Simulation summary

r²SCAN on r²SCAN+rVV10 geometries run on clean (111) facet of bixbyite-structured Y₂O₃, C atom (in C5HF6O2; bonded to H and 2 C) of reacted hexafluoroacetylacetone (enol) (split into C5HF6O2 (on Y) and H (on O)), coverage 0.52 per nm² (remark: other products may be lower; less sure, as electrons probably drifted into a level that the hole pulls down) finished: QTAIM charge of C in the presence of the core hole, including the hole's charge = -1.24 e, adsorbate's uptake of Bader electrons in response to core ionisation (overstates the charge transfer) = 0.23
r²SCAN on r²SCAN+rVV10 geometries run on TiN(111), with a full layer of NH in the places of the next N, C atom (in C7H13N2Ti; bonded to H, 2 C and Ti; one of 5 alike) of the adsorbed product of the step N-Ti(C5H5)(NMe2)2* + NH3 → N-Ti(C5H5)(NH2)(NMe2)* + HNMe2 (earlier: TiCp(NMe2)3 binds at N-H and loses NMe2 as HNMe2), coverage 1.08 per nm² (remark: an idealized termination; the product may have lower forms; the hole is probably overscreened in this small cell; a charge-transfer final state, so the main line may lie higher) finished: QTAIM charge of C in the presence of the core hole, including the hole's charge = -1.27 e, adsorbate's uptake of Bader electrons in response to core ionisation (overstates the charge transfer) = 0.74
r²SCAN on r²SCAN+rVV10 geometries run on fluorine-terminated anatase TiO₂(101) with 5.2 terminal and 5.2 bridging F atoms per square nanometre, C atom (bonded to H and 2 O) of intact adsorbed HCOOH, coverage 0.86 per nm² (remark: less sure, as electrons probably drifted into a level that the hole pulls down) finished: QTAIM charge of C in the presence of the core hole, including the hole's charge = 0.55 e, adsorbate's uptake of Bader electrons in response to core ionisation (overstates the charge transfer) = 0.24
r²SCAN on r²SCAN+rVV10 geometries run on bare monoclinic ZrO2(-111), C atom (bonded to 2 F and 2 C; one of 4 alike) of intact adsorbed octafluorocyclobutane, coverage 0.75 per nm² finished: Bader charge on C in the ground state = 1.31 e, QTAIM charge of C in the presence of the core hole, including the hole's charge = 0.41 e, adsorbate's uptake of Bader electrons in response to core ionisation (overstates the charge transfer) = 0.08, range (max − min) of C 1s shifts over like atoms in the initial-state approximation = 0.22 eV
r²SCAN on r²SCAN+rVV10 geometries run on (101) face of alpha-cristobalite SiO₂ carrying 4.9 hydroxyls per square nanometre as single silanols, C atom (in a molecule with no bond to the surface; bonded to O and 2 C; one of 4 alike) of intact adsorbed Ni(acac)2, coverage 0.61 per nm² finished: Bader charge on C in the ground state = 0.67 e, range (max − min) of C 1s shifts over like atoms in the initial-state approximation = 0.12 eV
r²SCAN on r²SCAN+rVV10 geometries run on Ru(0001) with a quarter monolayer of atomic oxygen adsorbed at hcp hollows in a (2×2) arrangement, C atom (in a molecule with no bond to the surface; bonded to 3 H and Si; C-Si 1.86 Å; one of 2 alike) of intact adsorbed SiMe3(OEt), coverage 0.99 per nm² finished: Bader charge on C in the ground state = -0.71 e, range (max − min) of C 1s shifts over like atoms in the initial-state approximation = 0.10 eV
r²SCAN on r²SCAN+rVV10 geometries run on uncovered (110) face of tantalum, C atom (bonded to H, 2 C and O) of intact adsorbed iPrOH, coverage 0.81 per nm² (remark: at best metastable, as a reacted form is lower) finished: Bader charge on C in the ground state = 0.31 e, QTAIM charge of C in the presence of the core hole, including the hole's charge = -0.71 e, adsorbate's uptake of Bader electrons in response to core ionisation (overstates the charge transfer) = 0.58
r²SCAN on r²SCAN+rVV10 geometries run on bare (010) face of beta-Ga₂O₃, C atom (bonded to 3 H and N; 2.3 Å above the adsorbate-free surface's top heavy atom) of intact adsorbed HfCp(NMe2)3, coverage 0.73 per nm² (remark: the surface is metastable, as it has a lower form; partly dissociated, with a bond stretched by over 18%; a bond of the surface opens) finished: Bader charge on C in the ground state = 0.23 e, QTAIM charge of C in the presence of the core hole, including the hole's charge = -0.84 e, adsorbate's uptake of Bader electrons in response to core ionisation (overstates the charge transfer) = 0.17